{"compound": "AlIr5Zr2B2", "space_group": "P4/mbm", "method": "r2SCAN meta-GGA", "EFG tensor eigenvalue Vzz for Zr [×10²¹ V/m²]": 4.46, "(Vxx − Vyy)/Vzz at the Zr site": 0.02, "magnitude of e²qQ/h at the Zr site [MHz]": 19.0, "Zr NQR frequency ν_NQR (highest line) [MHz]": 5.69, "EFG tensor eigenvalue Vzz for Al [×10²¹ V/m²]": 0.62, "(Vxx − Vyy)/Vzz at the Al site": 0.00}
{"compound": "Pt2Pd6V", "space_group": "Fmmm", "method": "r2SCAN meta-GGA", "EFG tensor eigenvalue Vzz for V [×10²¹ V/m²]": 1.46, "(Vxx − Vyy)/Vzz at the V site": 0.80, "magnitude of e²qQ/h at the V site [MHz]": 1.84, "V NQR frequency ν_NQR (highest line) [MHz]": 0.367}
{"compound": "MoCaNaF6", "space_group": "P-31c", "method": "r2SCAN+U", "EFG tensor eigenvalue Vzz for Na [×10²¹ V/m²]": 0.53, "(Vxx − Vyy)/Vzz at the Na site": 0.00, "magnitude of e²qQ/h at the Na site [MHz]": 1.34, "Na NQR frequency ν_NQR (highest line) [MHz]": 0.668, "EFG tensor eigenvalue Vzz for Ca [×10²¹ V/m²]": 3.27, "(Vxx − Vyy)/Vzz at the Ca site": 0.00}
{"compound": "AcNd2Tl3Te6", "space_group": "C2/m", "method": "r2SCAN+rVV10", "EFG tensor eigenvalue Vzz for Ac [×10²¹ V/m²]": 3.40, "(Vxx − Vyy)/Vzz at the Ac site": 0.47}
{"compound": "GaBa2AsP", "space_group": "Pmmn", "method": "r2SCAN+rVV10", "EFG tensor eigenvalue Vzz for Ba [×10²¹ V/m²]": -1.87, "(Vxx − Vyy)/Vzz at the Ba site": 0.21, "magnitude of e²qQ/h at the Ba site [MHz]": 10.7, "Ba NQR frequency ν_NQR (highest line) [MHz]": 5.38, "EFG tensor eigenvalue Vzz for Ga [×10²¹ V/m²]": 6.27, "(Vxx − Vyy)/Vzz at the Ga site": 0.97}
{"compound": "Nb3K2Br9", "space_group": "C2/m", "method": "r2SCAN+rVV10", "EFG tensor eigenvalue Vzz for K [×10²¹ V/m²]": -1.40, "(Vxx − Vyy)/Vzz at the K site": 0.95, "magnitude of e²qQ/h at the K site [MHz]": 2.04, "K NQR frequency ν_NQR (highest line) [MHz]": 1.17}
{"compound": "AgSbS2", "space_group": "P2_1/m", "method": "r2SCAN+rVV10", "EFG tensor eigenvalue Vzz for Ag [×10²¹ V/m²]": -16.5, "(Vxx − Vyy)/Vzz at the Ag site": 0.01, "EFG tensor eigenvalue Vzz for Sb [×10²¹ V/m²]": -21.6, "(Vxx − Vyy)/Vzz at the Sb site": 0.15, "magnitude of e²qQ/h at the Sb site [MHz]": 284, "Sb NQR frequency ν_NQR (highest line) [MHz]": 84.8}
{"compound": "beta-tridymite SiO2", "method": "r2SCAN meta-GGA", "EFG tensor eigenvalue Vzz for Si [×10²¹ V/m²]": 0.013, "(Vxx − Vyy)/Vzz at the Si site": 0.00}